First-principles data

At the DFT (PBEsol) level, a (111)-oriented slab of Cd (approximately 13 Å thick, with Sb on the outermost Cd sites) shows an average nearest-neighbour interatomic distance of 3.083 Å and a minimum distance d_min from a substitution site to any atom in the rest of the slab of 3.271 Å.

At the DFT (PBEsol) level, the (1 1 0) surface of AlCoRhTi [#99] (6.4 Å thick film) shows an average nearest-neighbour interatomic distance of 2.470 Å, a slab thickness between the outermost nuclei of 4.406 Å and a minimum nearest-neighbour distance of 2.358 Å.

At the DFT (PBE) level, the (1 1 0) surface of InNa [#221] (10.7 Å thick film) shows an average nearest-neighbour interatomic distance of 3.247 Å, a slab thickness between the outermost nuclei of 9.651 Å and a minimum nearest-neighbour distance of 3.158 Å.

At the DFT-LDA level, the (11-20) surface of NbTaN2 [#187] (5.8 Å thick film) shows an average nearest-neighbour interatomic distance of 2.086 Å, a slab thickness between the outermost nuclei of 4.184 Å and a minimum nearest-neighbour distance of 2.021 Å.

At the DFT (r2SCAN) level, the (11-20) surface of α-NaFeO2-type BiKS2 (8.3 Å thick film) shows an average nearest-neighbour interatomic distance of 2.717 Å, a slab thickness between the outermost nuclei of 6.884 Å and a minimum nearest-neighbour distance of 2.556 Å.

According to DFT (PBEsol), the (1 1 0) surface of W3Nb2 [#12] (4.3 Å thick film) has an average nearest-neighbour interatomic distance of 2.506 Å, a slab thickness between the outermost nuclei of 2.788 Å and a minimum nearest-neighbour distance of 2.486 Å.

At the DFT (PBE) level, the (100) surface of PdCu5 [C2/m] (19.0 Å film) shows an average nearest-neighbour interatomic distance of 2.560 Å, a slab thickness between the outermost nuclei of 17.00 Å and a minimum nearest-neighbour distance of 2.519 Å.

At the DFT (PBEsol) level, a (001)-oriented slab of NiSi (approximately 11 Å thick, with Ti on the outermost Ni sites) shows an average nearest-neighbour interatomic distance of 2.286 Å, a vertical distance between the top and bottom atoms of 10.16 Å and a minimum distance d_min from a substitution site to any atom in the rest of the slab of 2.527 Å.

According to DFT (PBEsol), the (11-20) surface of In2Al3As5 [R3m] (8.3 Å film) has an average nearest-neighbour interatomic distance of 2.480 Å, a slab thickness between the outermost nuclei of 7.086 Å and a minimum nearest-neighbour distance of 2.430 Å.

According to DFT (PBE), a (010)-oriented slab of PtTiSi2 (~9 Å thick, indexed on the ordered crystal's axes, outermost Si replaced by Al) has an average nearest-neighbour interatomic distance of 2.447 Å, a vertical distance between the top and bottom atoms of 9.226 Å and a minimum distance d_min from a substitution site to any atom in the rest of the slab of 2.557 Å.

According to DFT (PBEsol), the (100) surface of WGeSi [C2/m] (4.0 Å film) has an average nearest-neighbour interatomic distance of 2.540 Å, a slab thickness between the outermost nuclei of 3.100 Å and a minimum nearest-neighbour distance of 2.522 Å.

According to PBE+D3(BJ), a sheet of tetradymite-type Sb2SeTe2 [R-3m] (2 layers) has an average nearest-neighbour interatomic distance of 2.984 Å, a vertical distance between the top and bottom atoms of 16.86 Å and an avg. interlayer spacing of 9.800 Å.

According to DFT (PBEsol), the (0 1 0) surface of TiSi [#65] (8.3 Å thick film) has an average nearest-neighbour interatomic distance of 2.617 Å, a slab thickness between the outermost nuclei of 6.149 Å and a minimum nearest-neighbour distance of 2.616 Å.

At the r2SCAN+D3(BJ) level, a 2D sheet of 4Ha-NbSe2 (4-layer slab) shows an average nearest-neighbour interatomic distance of 2.597 Å, a vertical distance between the top and bottom atoms of 22.43 Å and an avg. interlayer spacing of 6.366 Å.

At the DFT (PBEsol) level, the (10-10) surface of alpha-Zr [#194] (13.8 Å thick film) shows an average nearest-neighbour interatomic distance of 3.097 Å, a slab thickness between the outermost nuclei of 11.73 Å and a minimum nearest-neighbour distance of 3.057 Å.

At the DFT (PBEsol) level, the (1 1 1) surface of CaF2-type NiSi2 (15.6 Å thick film) shows an average nearest-neighbour interatomic distance of 2.317 Å, a slab thickness between the outermost nuclei of 13.80 Å and a minimum nearest-neighbour distance of 2.296 Å.

According to DFT (PBEsol), the (0 1 0) surface of Cu5Ni [#12] (7.5 Å thick film) has an average nearest-neighbour interatomic distance of 2.451 Å, a slab thickness between the outermost nuclei of 6.145 Å and a minimum nearest-neighbour distance of 2.446 Å.

At the DFT (PBE) level, the (1 1 0) surface of MgAgAs-type PtTiGe (10.6 Å thick film) shows an average nearest-neighbour interatomic distance of 2.541 Å, a slab thickness between the outermost nuclei of 8.592 Å and a minimum nearest-neighbour distance of 2.503 Å.

At the DFT (PBEsol) level, the (1 0 0) surface of PbMg [#12] (21.9 Å thick film) shows an average nearest-neighbour interatomic distance of 3.132 Å, a slab thickness between the outermost nuclei of 19.07 Å and a minimum nearest-neighbour distance of 3.106 Å.

According to PBE+D3(BJ), a sheet of ZrSeTe [P3m1] (2 layers) has an average nearest-neighbour interatomic distance of 2.754 Å, a vertical distance between the top and bottom atoms of 9.834 Å and an avg. interlayer spacing of 6.551 Å.

At the DFT (PBE) level, the (010) surface of InAl4P3As2 [Cm] (8.0 Å film) shows an average nearest-neighbour interatomic distance of 2.397 Å, a slab thickness between the outermost nuclei of 6.907 Å and a minimum nearest-neighbour distance of 2.341 Å.

At the DFT (PBE) level, the (11-20) surface of WC-type NbN (5.9 Å thick film) shows an average nearest-neighbour interatomic distance of 2.115 Å, a slab thickness between the outermost nuclei of 4.225 Å and a minimum nearest-neighbour distance of 2.055 Å.

According to DFT (PBEsol), the (1 0 1) surface of NiCoSi4 [#123] (6.2 Å thick film) has an average nearest-neighbour interatomic distance of 2.275 Å, a slab thickness between the outermost nuclei of 4.449 Å and a minimum nearest-neighbour distance of 2.254 Å.

According to DFT (PBEsol), the (10-11) surface of Ni3Fe2 [#166] (4.3 Å thick film) has an average nearest-neighbour interatomic distance of 2.315 Å, a slab thickness between the outermost nuclei of 3.494 Å and a minimum nearest-neighbour distance of 2.279 Å.

At the DFT (r2SCAN) level, the (0 1 0) surface of SnBaS2 [#14] (18.1 Å thick film) shows an average nearest-neighbour interatomic distance of 2.699 Å, a slab thickness between the outermost nuclei of 15.38 Å and a minimum nearest-neighbour distance of 2.514 Å.

According to DFT (r2SCAN), the (1 0 0) surface of MoTi3Si2C6 [#5] (9.7 Å thick film) has an average nearest-neighbour interatomic distance of 1.900 Å, a slab thickness between the outermost nuclei of 8.185 Å and a minimum nearest-neighbour distance of 1.813 Å.

At the DFT (PBE) level, the (0 1 0) surface of SnSiO4 [#65] (9.8 Å thick film) shows an average nearest-neighbour interatomic distance of 1.863 Å, a slab thickness between the outermost nuclei of 8.845 Å and a minimum nearest-neighbour distance of 1.737 Å.

According to DFT (PBEsol), the (1 0 0) surface of Zn2Mg3O5 [#12] (17.3 Å thick film) has an average nearest-neighbour interatomic distance of 2.039 Å, a slab thickness between the outermost nuclei of 16.39 Å and a minimum nearest-neighbour distance of 1.865 Å.

According to DFT (r2SCAN), the (11-20) surface of Al5P2As3 [R3m] (5.9 Å film) has an average nearest-neighbour interatomic distance of 2.383 Å, a slab thickness between the outermost nuclei of 4.472 Å and a minimum nearest-neighbour distance of 2.311 Å.

According to DFT (PBEsol), the (11-20) surface of NiCuSeTe [#160] (7.3 Å thick film) has an average nearest-neighbour interatomic distance of 2.366 Å, a slab thickness between the outermost nuclei of 6.911 Å and a minimum nearest-neighbour distance of 2.265 Å.

According to DFT (PBE), the (1 1 0) surface of Zn2CdMgO4 [#38] (7.7 Å thick film) has an average nearest-neighbour interatomic distance of 1.939 Å, a slab thickness between the outermost nuclei of 7.307 Å and a minimum nearest-neighbour distance of 1.845 Å.

According to DFT (PBE), the (100) surface of Ca3GaAl2Sb [Imm2] (8.6 Å film) has an average nearest-neighbour interatomic distance of 2.849 Å, a slab thickness between the outermost nuclei of 7.434 Å and a minimum nearest-neighbour distance of 2.521 Å.